Calculated properties

DFT (r2SCAN) gives LaIrPdSb2 [P4/nmm] a volume-normalized absorption cross section of a small nanosphere in water (400–700 nm) of 16 μm²/μm³ and a volume-normalized absorption cross section of a small nanosphere in water (700–1350 nm) of 9.6 μm²/μm³.
DFT (r2SCAN) predicts that tetragonal intermetallic Mg2Rh2AgZn5 [P4/mbm] has a volume-normalized absorption cross section of a small nanosphere in water (400–700 nm) of 20 μm²/μm³ and a volume-normalized absorption cross section of a small nanosphere in water (700–1350 nm) of 3.9 μm²/μm³.
DFT (r2SCAN) predicts that orthorhombic intermetallic Zr8Ni3Au [C222] has a volume-normalized absorption cross section of a small nanosphere in water (400–700 nm) of 16 μm²/μm³ and a volume-normalized absorption cross section of a small nanosphere in water (700–1350 nm) of 3.8 μm²/μm³.
r2SCAN+rVV10 predicts that tetragonal intermetallic Ba2Pd4SnBi3 [P-4m2] has a volume-normalized absorption cross section of a small nanosphere in water (400–700 nm) of 27 μm²/μm³ and a volume-normalized absorption cross section of a small nanosphere in water (700–1350 nm) of 7.0 μm²/μm³.